r2SCAN ΔSCF on r2SCAN+rVV10 geometries predicts that a surface Al atom (bonded to 5 O, and to F of the adsorbate; 0.9 Å below the adsorbate-free surface's top heavy atom) beside reacted PF5 (split into F4HOP (with OH from the slab, with no bond to the surface) and F (on Al)) on hydroxylated α-Al2O3(0001), with 15.3 bridging OH per nm² (coverage 0.73 per nm²) (remark: its lab check passed, but had no case like this; its calibration, in a metal, may not carry over; other products may be lower) has a core-level Al 2p3/2 binding energy (from the vacuum level of the adsorbate-free surface, calibrated to one measured line) of 77.67 eV.